{"formula": "C12H12CrO6", "sg": "R3", "case": "at 1.5 GPa", "xc": "EV93", "remark": "doubtful: the result may have an error that comes from the set-up or the analysis", "CBM effective mass [m_0]": 4.65}